Computed values

otherwise Cl-covered Si(001)-2×1, reaction F* + H* → HF(g) (recombinative desorption) at the two atoms of one dimer (Si-F and Ge-H), 2.36 nm² cell / rev-vdW-DF2//r2SCAN+rVV10 (remark: r2SCAN+rVV10 missed its lab check on barriers) / barrier height ΔE‡ 2.23 eV / reverse energy barrier from the product state before desorption 0.10 eV / overall barrier for reaction and desorption, taken as the largest uphill energy difference from any earlier to any later state 2.46 eV
(101) face of α-cristobalite (SiO₂) bearing 4.9 single silanols (≡Si–OH) per square nanometre, reaction O-GeCl3* + NH3 → O-GeCl2(NH2)* + HCl (co-reactant's ligand exchange; following O-H* + GeCl4 → O-GeCl3* + HCl; the grafted Ge is bonded to one O of the surface), slab area 1.63 nm² per cell / HSE06-D3(BJ)//r2SCAN+rVV10 (remark: r2SCAN+rVV10 missed its lab check on barriers) / reaction barrier with respect to the adsorbed initial state 0.75 eV / ΔE‡ relative to separated reactants -0.08 eV / reverse energy barrier from the product state before desorption 0.21 eV / overall barrier for reaction and desorption, taken as the largest uphill energy difference from any earlier to any later state 1.02 eV
(110) surface of germanium with every outermost atom terminated by a single hydrogen atom, etch step (*Ge)(*GeH)GeBr2 → the surface without it + GeBr2(g) (GeBr2 leaving; once the site has reacted with 1 HBr), supercell cross-section 1.36 nm² / RPBE//r2SCAN+rVV10 (remark: r2SCAN+rVV10 missed its lab check on barriers) / kinetic barrier 0.24 eV / backward activation energy Ea,b (adsorbed products as reference) 1.01 eV / overall reaction barrier, taken as the greatest climb from any state to a later one on the energy profile including desorption 0.24 eV
β-Si3N4(0001) with 6.0 OH and 6.0 NH per nm², etch step (*N)2(*NH)SiF + HCl(g) → (*N)2SiClF···*NH2 (HCl adding across the Si-N back bond (to *NH)), 1.50 nm² cell / HSE06-D3(BJ)//r2SCAN+rVV10 with a ωB97M-V cluster correction (remark: r2SCAN+rVV10 missed its lab check on barriers; the surface is metastable, as it has a lower form) / activation energy Ea with respect to the adsorbed reactant state 1.26 eV
Mo₂N(001) (β phase, bare surface), etch step CH3F(g) → CH3 (on 1 Mo) + F (on 1 Mo) (CH3F breaking its C-F bond), 1.44 nm^2 surface supercell / RPBE//r2SCAN+rVV10 (remark: not checked against measurements; its electronic state is in doubt; r2SCAN+rVV10's magnetism here may be an artefact; the surface is metastable, as it has a lower form) / energy barrier from the adsorbed state 0.71 eV / energy of the transition state relative to the isolated reactants 0.78 eV / backward reaction barrier 2.35 eV / largest cumulative energy rise between any state and a later one on the reaction pathway 0.78 eV
clean Si(001)-(2×1) surface, reaction SnH4(g) → SnH3* + H* (dissociative adsorption) at the two atoms of one dimer (bare Si and bare Si), periodic surface cell, 2.36 nm² / HSE06-D3(BJ)//r2SCAN+rVV10 (remark: r2SCAN+rVV10 missed its lab check on barriers; a barrierless path may exist) / energy barrier measured from the adsorbed state 0.10 eV / max(Ej − Ei) over all states i and later states j of the reaction path 0.10 eV
bare amorphous Al2O3, etch step (*Br)(*O)(*OH)2AlBr2 → the surface without it + AlBr3(g) (AlBr3 leaving; once the site has reacted with 3 HBr), at the Al that starts bonded to O at 1.86, O at 1.92, O at 1.96, Br at 2.42, Br at 2.60 and Br at 2.65 Å, whose 1.92 Å bond breaks, whose 1.86 Å bond breaks, whose 1.96 Å bond breaks, 1.11 nm² cell / r2SCAN+rVV10 (remark: not checked against measurements; one patch of a glass that a learned potential made; the products lie above the transition state; the saddle covers only part of the step; the saddle may be that of another motion) / kinetic barrier 1.06 eV / overall reaction barrier, taken as the greatest climb from any state to a later one on the energy profile including desorption 2.74 eV
bare GaSb(110), etch step (*Br)(*SbH)GaBr2 → the surface without it + GaBr3(g) (GaBr3 leaving; once the site has reacted with 3 HBr), 1.58 nm² cell / r2SCAN+rVV10 (remark: not checked against measurements; no saddle was found) / ΔE‡ 1.47 eV